First-principles data

Compound  Method  First reactant's reacting Zr–F bond length [Å]  Mayer bond index for the Zr-F bond that reacts in the first reactant  First reactant's Hirshfeld charge on zirconium [e]  d(Al–H) of the reacting bond in the second reactant [Å]  Mayer bond order in reactant 2 of the Al–H bond involved in the reaction  Hirshfeld charge on Al in the second reactant [e]
homogeneous gas reaction in which ZrHF3 and AlH3 swap ligands to yield ZrH2F2 and AlH2F  ωB97X-D3(BJ)  1.90  0.94  0.95  1.59  0.95  0.49